1. rutile SnO2(001) surface (space group P42/mnm, #136), 8.0 Å film: revTPSS ionization potential 6.42 eV [experiment: SnO2 (P42/mnm): ionisation energy 8.6 eV]
2. Ru2IrAg (space group Pmmm), (110) surface, 4.5 Å film: PBE work function Φ 4.96 eV
3. rutile-type CaBr2, neutral calcium-site vacancy, 24-atom cell: r2SCAN cell spin magnetic moment 1.944 μB, highest spin moment of any atom 0.178 μB
4. orthorhombic IrPt (space group Pmmn, #59), platinum-site copper, 1 in 16: PBEsol a-axis lattice constant 2.741 Å, b-axis lattice constant 3.851 Å, cell parameter along the c axis 5.475 Å, average bond length at the dopant site (12 nearest neighbors) 2.718 Å, volume change per atom -0.637 %
5. Si3CSn2 (space group Imm2), (010) surface, 5.9 Å film: PBEsol surface energy 0.95 J/m2
6. argutite (GeO2), (100) surface plane, 8.8 Å film: rigid-ion Morse (force field) surface energy 2.10 J/m2
7. tetragonal WMo2(001) surface (space group I4/mmm, #139), 14.1 Å film: LDA (remark: doubtful: it includes the strain energy of another functional's geometry) surface energy 3.69 J/m2
8. orthorhombic TaNb3O8(010) surface (space group Cmmm, #65), 7.0 Å film: PBEsol work function Φ 3.97 eV
9. trigonal InGa3Al2P6 (space group P3m1, #156): PET-OMat-S (machine-learned potential) ΔHf -0.44 eV/atom
10. monoclinic Nb2SeS3Br4 (space group Cm, #8), atomically thin sheet, 3 layers: rVV10 CBM depth below vacuum 4.34 eV
11. Sb2Se2Te (space group R3m), sheet, 3 layers: HSE03 calculated band gap 0.15 eV
12. orthorhombic MgZn2O3 (space group Cmc21, #36), neutral zinc-site vacancy (site 1 of 2), 24-atom cell: PBEsol cell spin magnetic moment 1.998 μB, highest spin moment of any atom 0.355 μB
13. SrSi2 (space group P4332), (001) surface, 4.9 Å film: SCAN (remark: doubtful: it includes the strain energy of another functional's geometry) surface energy 0.92 J/m2
14. K2ClBr (space group R-3m), (10-10) surface, 5.1 Å film: HSE06@PBE CBM depth below vacuum 1.32 eV
15. monoclinic HfSi7C8 (space group Pm, #6), carbon-site nitrogen (site 6 of 8), 3.12% N: HSE06 calculated largest energy gap near the Fermi level 2.407 eV, calculated HOMO-LUMO energy gap ΔEHL 0.000 eV
16. Ga4TeSeS2 (space group P3m1): WC (remark: doubtful: the gap is so narrow that the bands may be crossed or inverted) calculated band gap 0.02 eV
17. α-SnSe, atomically thin sheet, 3 layers: rev-vdW-DF2 mh* (harmonic average over directions) 0.203 m_e
18. rhombohedral NbMoAl10 (space group R-3, #148), neutral aluminum-on-molybdenum antisite defect, 48-atom cell: PBE mean outward displacement of first-shell atoms from the defect site 0.059 Å, maximum atomic displacement in the host lattice 0.101 Å
19. rhombohedral Cu4Al3 (space group R-3m, #166): PBEsol density of states within about 0.4 eV of the Fermi energy 0.319 states/eV per atom
20. tetragonal In3P2As (space group I4/mmm, #139): PBEsol lowest zone-center optical phonon frequency (negative if imaginary) 38.84 1/cm
21. hexagonal CrMo3C2N2(11-20) surface (space group P-6m2, #187), 7.1 Å film: LDA (remark: doubtful: it includes the strain energy of another functional's geometry) surface energy 3.35 J/m2
22. tetragonal Cs2RbI3(110) surface (space group I4/mmm, #139), 15.1 Å film: HSE06@PBE calculated band gap 4.84 eV
23. orthorhombic GeSiO4 (space group Cmmm, #65), oxygen-site nitrogen (next to 1 Ge and 2 Si), 1 in 16: PBEsol a-axis lattice constant 6.095 Å, b-axis lattice constant 6.155 Å, cell parameter along the c axis 2.807 Å, average bond length at the dopant site (3 nearest neighbors) 1.868 Å, volume change per atom 0.778 %
24. rhombohedral MoCoAl10 (space group R-3, #148), aluminum-site zinc (next to 9 Al and 3 Co), 2.5% Zn: LDA density of states within about 0.4 eV of the Fermi energy 0.456 states/eV per atom
25. monoclinic WMoSi4(100) surface (space group C2/m, #12), 3.9 Å film: LDA work function Φ 4.60 eV
26. orthorhombic V3NbO10 (space group Amm2, #38): PBE mass density 3.170 g/cc, mean distance to the closest neighbouring atom 1.722 Å, a-axis lattice constant 6.887 Å, b-axis lattice constant 6.913 Å, cell parameter along the c axis 8.928 Å, mean bond length at the V site for 5-fold coordination 1.837 Å
27. hexagonal MoP (space group P63/mmc, #194): PBE density of states within about 0.2 eV of the Fermi energy 0.417 states/eV per atom, Fermi velocity averaged over the Fermi surface 6.116 10⁵ m/s
28. cubic AlN(110) surface (space group F-43m, #216), 9.3 Å film: LAK ionization potential 5.86 eV [experiment: AlN (P63mc): ionisation energy 9.5 eV (air-exposed epitaxial film, unchanged after sputter and anneal, synchrotron ARUPS)]
29. trigonal Ta2NbC3(10-10) surface (space group P-3m1, #164), 5.4 Å film: rev-vdW-DF2 work function Φ 4.63 eV
30. orthorhombic TiGeO4 (space group Cmmm, #65), neutral titanium-site vacancy, 24-atom cell: PBEsol (remark: doubtful: the moment doesn't fit the electron count, so bands are partly filled on this k-mesh) cell spin magnetic moment 3.513 μB, highest spin moment of any atom 0.584 μB
31. monoclinic In2AlP3(010) surface (space group Cc, #9), 3.5 Å film: r2SCAN CBM depth below vacuum 3.18 eV
32. SnCu, (10-10) thin film, about 11 Å thick: PBE (remark: doubtful) density of states within about 0.2 eV of the Fermi energy 0.468 states/eV per atom